[PET-OMAD-S (machine-learned potential)] PtAu2Zn (P4mm): ΔH_f = -0.22 eV per atom
[GAM] TiMnSb (P4/nmm), (001) facet, t_film = 6.0 Å: computed bandgap energy = 0.00 eV
[r²SCAN] MgRuGa (I4mm), (110) facet, t_film = 9.0 Å: work function φ = 4.23 eV
[GGA-PBEsol] MgTi4S8 (R-3m), nitrogen on the sulfur site (3-fold site), 1-in-32 replacement: average DOS within approximately ±0.4 eV of the Fermi level = 0.401 states/eV per atom